Within r²SCAN, Y3FeSb (space group Pm-3m) is found to have a bulk modulus of 59 GPa.
Within r²SCAN, MgZnCdSe3 (space group P21) is found to have a bulk modulus of 55 GPa.
Within LDA, VMo (space group Pm-3m) is found to have a bulk modulus of 258 GPa.
Ti6ZnTe2 (space group P-62m) was studied in PET-OMAD-S (machine-learned potential), where its bulk modulus equals 121 GPa.
Hf2TaIn (space group P4/mmm) was studied in PET-OMat-S (machine-learned potential), where its bulk modulus equals 116 GPa.
Within PET-OMat-S (machine-learned potential), LuSc2S3 (space group P-3m1) is found to have a bulk modulus of 99 GPa.
NaAlSbH (space group P63mc) was studied in GGA-PBEsol, where its bulk modulus equals 29 GPa.
LuSi2TaO8 (space group I-4m2) was studied in GGA-PBEsol, where its bulk modulus equals 222 GPa.
Within PET-OMAD-S (machine-learned potential), Na2InGaS4 (space group I-4) is found to have a bulk modulus of 31 GPa.
Cd3HgS3Se (space group R3m) was studied in GGA-PBEsol, where its bulk modulus equals 59 GPa.
Within GGA-PBEsol, Zn2GeSiSb4 (space group I-42m) is found to have a bulk modulus of 54 GPa.
TaAu4 (space group C2/m) was studied in SevenNet-l3i5 (machine-learned potential) (remark: doubtful: it relaxed to a cell whose proportions differ from the given one's by over 8%), where its bulk modulus equals 166 GPa.